Simulation summary

Formula	Symmetry	Case	Theory	Remark	Result
Ag5Se2S	Imm2	-	HSE06	doubtful: it includes the strain energy of another functional's geometry	formation energy -0.1 eV per atom
Ba3Ti2PbO9	P-3m1	neutral Pb interstitial, 30-atom cell, from the pure elements	SevenNet-0 (machine-learned potential)	-	formation enthalpy 5.0 eV
Y8ZnAl2 (0 1 0)	C2/m	7.6 Å thick	PBEsol	-	D(E) averaged from about 0.2 eV below to about 0.2 eV above E_F 1.319 states/eV per atom
SnAu	-	(110) film, ≈15 Å thick, Sn → In substitution at the outermost Sn sites	LDA	-	WF 4.6 eV